Calculated properties

| formula | theory | remark | log10(k_1/s⁻¹), forward step, T = 200 °C | log10(k_1/s⁻¹), forward step, T = 300 °C | log10(k_1/s⁻¹), forward step, T = 400 °C |
|---|---|---|---|---|---|
| reaction Ti(cyclo[CCHCHCHCH])(Cp)* → Ti(Cp)* + cyclo[CCHCHCHCH]* on Si-terminated C54-TiSi2(111) | harmonic transition-state theory on optB88-vdW//rev-vdW-DF2 | the same calculation in rev-vdW-DF2 missed its lab check on barriers | 3.0 | 4.9 | 6.3 |